Simulation summary

We ran r²SCAN+D4 on RbKAgSb [No. 40] and found that its electron band mass is 0.45 m0.

When Rb2PdH6 [No. 225] is calculated with rSCAN, the electron band mass is 0.69 m0.

When Ga3InS6 [No. 146] is calculated with WC, the electron band mass is 0.07 m0.

We ran MN15-L on Cs6Te2SeS [P3] and found that its electron band mass is 0.33 m0.

When Li2NbBiO6 [No. 148] is calculated with optPBE-vdW, the electron band mass is 0.77 m0.

We ran revTPSS on NbOsSb [No. 216] (remark: doubtful: the gap is so narrow that the bands may be inverted) and found that its electron band mass is 0.29 m0.

When Ba2PdSe [No. 166] is calculated with GLLB-SC (remark: doubtful), the electron band mass is 0.37 m0.

We ran MS2 on KNaS [No. 194] and found that its electron band mass is 0.31 m0.